DFT results

* zinc-blende ZnPo: r²SCAN energy of formation -0.3 eV per atom
* ordered Ga₀.₆₂₅Al₀.₃₇₅Se₀.₈₇₅S₀.₁₂₅ in P3m1, trigonal: r2SCAN+D3(BJ) volume 24 Å³ per atom
* CsVCl3 in P63/mmc: HSE (remark: doubtful: the run may have ended in a false, metastable or unconverged electronic or spin state) calculated band gap 0.0 eV
* Fe₃Cd₂B₂ in Cmmm, orthorhombic, cell parameters taken from Fe₃Al₂B₂: r²SCAN net moment 0.7 μB per atom
* ordered Cd₀.₂Hg₀.₂Zn₀.₆Se in Imm2, orthorhombic, +1% (001) biaxial strain: HSE03 calculated smallest direct gap 1.284 eV
* TiS₂ (titanium disulfide) in P6₃/mmc, hexagonal: r2SCAN+D3(BJ) reflectance at 589 nm 27.65 %, refractive index at 589 nm 2.857, extinction coefficient at 589 nm 0.959, refractive index at 193 nm 1.221, extinction coefficient at 193 nm 1.822 [measured: TiS2 (P-3m1): refractive index 3.7]
* ScPt₅Sb in P4/mmm, tetragonal: r²SCAN density 15.67 g/cm³, mean distance to the nearest neighbour 2.722 Å, lattice constant a 4.021 Å, lattice constant c 7.486 Å, mean distance from the Sb site to its 8 nearest neighbours 2.687 Å
* SrY₂F₈ in P4/mmm, tetragonal: vdW-DF-C09 shear modulus (Hill average) 37.66 GPa, Young's modulus (Hill average) 96.02 GPa, elastic constant C11 159.2 GPa, elastic constant C12 49.76 GPa, elastic constant C13 34.01 GPa
* HfMn₂AsP in P4/mmm, tetragonal: RPA@r2SCAN energy of formation -0.5 eV per atom
* MgFeF6 in R-3: r²SCAN energy of formation -2.8 eV per atom
* SnCdZn₂O₄ in P3m1, trigonal: r²SCAN volume 14 Å³ per atom
* B₆As₅Sb in Cm, monoclinic, -2% (001) biaxial strain: r²SCAN hole mass (harmonic mean over directions) 0.222 m_e, energy relative to the unstrained cell 11.85 meV/atom, mean in-plane stress, positive in tension -6.721 GPa